Computed values

compound & case & functional & remark & activation barrier for a jump into an adjacent vacant Ni site [eV] \\
\hline
Ni-site Pd in amorphous Ni$_{55}$W$_{45}$ & mean over sites & PBEsol on r²SCAN geometries & not checked against measurements; a learned potential made the glass; some hops end in hardly any well; only 2 sites gave a value; sites were chosen for an easy hop of the host's atom & 0.97 \\